DFT results

rhombohedral CdZn₆S₇ in R3m, No. 160, shear strain of +3.6% between the [11-20] and [0001] directions
functional: Stillinger-Weber (force field)
remark: without LO-TO splitting
highest zone-center phonon: 468 cm-1

orthorhombic SnSTe in I2₁2₁2₁, No. 24
functional: HSE06
remark: without LO-TO splitting
highest zone-center phonon: 335 cm-1

tetragonal Mg₃Sc₄Ti in P4/mmm, No. 123
functional: PET-OMat-S (machine-learned potential)
remark: without LO-TO splitting
highest zone-center phonon: 248 cm-1

tetragonal SrAg₂Se₂ in I4/mmm, No. 139
functional: SevenNet-0 (machine-learned potential)
remark: without LO-TO splitting
highest zone-center phonon: 154 cm-1

tetragonal Ba₃In₂O₆ in I4/mmm, No. 139, shear strain of +4.5% between the [110] and [001] directions
functional: PET-MAD-S 1.6 (machine-learned potential)
remark: without LO-TO splitting
highest zone-center phonon: 584 cm-1

monoclinic InSb₃Se₃Te₃ in Pm, No. 6
functional: rVV10
remark: without LO-TO splitting
highest zone-center phonon: 173 cm-1

hexagonal Ta₂W₃CN₄ in P-6m2, No. 187
functional: PET-OMat-S (machine-learned potential)
remark: without LO-TO splitting
highest zone-center phonon: 704 cm-1

orthorhombic NbRuO₄ in Cmmm, No. 65
functional: CHGNet 0.3.0 (machine-learned potential)
remark: without LO-TO splitting
highest zone-center phonon: 557 cm-1

stannite Cu₂ZnGeSe₄ in I-42m, No. 121, uniaxially strained by -3.6% along [100], zero transverse strain
functional: PBEsol
remark: without LO-TO splitting
highest zone-center phonon: 274 cm-1

NbV3C4 in Pm-3m
functional: PBEsol
remark: without LO-TO splitting
highest zone-center phonon: 736 cm-1

rhombohedral MgSnBr₆ in R-3, No. 148, -1.5% (0001) biaxial strain
functional: r²SCAN
remark: without LO-TO splitting
highest zone-center phonon: 223 cm-1

orthorhombic Ni₅Al₃ in Cmmm, No. 65
functional: CHGNet 0.3.0 (machine-learned potential)
remark: doubtful: it relaxed to a cell whose proportions differ from the given one's by over 8%; without LO-TO splitting
highest zone-center phonon: 367 cm-1

orthorhombic Al₅P₃As₂ in Imm2, No. 44
functional: PET-OMAD-S (machine-learned potential)
remark: without LO-TO splitting
highest zone-center phonon: 434 cm-1

MgHgS2 in R-3m, at 6 GPa
functional: PBEsol
remark: without LO-TO splitting
highest zone-center phonon: 417 cm-1

tetragonal SrPtSn₂Si in I4mm, No. 107
functional: HSE12s
remark: without LO-TO splitting
highest zone-center phonon: 356 cm-1

rhombohedral Ba₂AuO₂F in R-3m, No. 166
functional: PBEsol
remark: without LO-TO splitting
highest zone-center phonon: 593 cm-1

trigonal BaPbBO₃Br in P3, No. 143, +2.4% biaxial strain parallel to (0001), zero out-of-plane strain
functional: PBEsol
remark: without LO-TO splitting
highest zone-center phonon: 1180 cm-1

rhombohedral Pb₃CdSnTe₅ in R3m, No. 160
functional: PET-OMAD-S (machine-learned potential)
remark: without LO-TO splitting
highest zone-center phonon: 131 cm-1

orthorhombic InGaO₃ in Pcca, No. 54
functional: r²SCAN
remark: without LO-TO splitting
highest zone-center phonon: 822 cm-1

rhombohedral Pb₂SBr₂ in R-3m, No. 166
functional: r²SCAN+rVV10
remark: without LO-TO splitting
highest zone-center phonon: 218 cm-1

orthorhombic AlB₃P₂Sb₂ in Cmm2, No. 35, under 12 GPa pressure
functional: r²SCAN
remark: without LO-TO splitting
highest zone-center phonon: 689 cm-1

monoclinic VW₂N₃ in Cm, No. 8
functional: PBEsol
remark: without LO-TO splitting
highest zone-center phonon: 636 cm-1

orthorhombic TiIr in Pmma, No. 51
functional: PBEsol
remark: without LO-TO splitting
highest zone-center phonon: 267 cm-1

tetragonal La₂AsTe in P4/mmm, No. 123
functional: LDA
remark: without LO-TO splitting
highest zone-center phonon: 183 cm-1